When V2InC (P6_3/mmc) is calculated with r2SCAN, the average Bader volume per V atom is 10.0 Å³, the average Bader volume per In atom is 21.7 Å³ and the average Bader volume per C atom is 11.2 Å³.
We ran r2SCAN on ordered Na0.5Li0.5YbF4 (Cmcm) and found that its average Bader volume per Na atom is 8.2 Å³, its average Bader volume per Li atom is 3.1 Å³, its average Bader volume per Yb atom is 11.4 Å³ and its average Bader volume per F atom is 14.0 Å³.
When C14H10Au2CuN6 (P2_1/c) is calculated with r²SCAN+rVV10, the average Bader volume per Cu atom is 9.5 Å³, the average Bader volume per Au atom is 29.1 Å³, the average Bader volume per C atom is 10.7 Å³, the average Bader volume per N atom is 17.4 Å³ and the average Bader volume per H atom is 6.1 Å³.
When Y2ScPt2In3 (Amm2) is calculated with r2SCAN, the average Bader volume per Y atom is 15.3 Å³, the average Bader volume per Sc atom is 11.6 Å³, the average Bader volume per Pt atom is 27.6 Å³ and the average Bader volume per In atom is 27.0 Å³.